α-cristobalite SiO2(101) slab with single (Q3) silanols at a coverage of 4.9 nm⁻², N atom (in a molecule with no bond to the surface; bonded to 2 C and Mo; one of 4 alike) of intact adsorbed Mo(NMe2)4, areal coverage of 0.61 per square nanometer; HSE06 ΔSCF on r2SCAN+rVV10 geometries (remark: not checked against measurements); N 1s CLS relative to N bonded to 2 C and one Mo in free tetrakis(dimethylamido)molybdenum: 0.04 eV
bare (-111) surface of monoclinic HfO2, N atom (bonded to 2 C and Ta, and to Hf of the surface; one of 2 alike) of intact adsorbed Ta(NMe2)5, areal coverage of 0.76 per square nanometer; HSE06 ΔSCF on r2SCAN+rVV10 geometries (remark: not checked against measurements; partly dissociated, with a bond stretched by over 18%); N 1s BE shift, ref. N bonded to 2 C and Ta in gaseous Ta(NMe2)5, averaged over 5 such atoms: -0.03 eV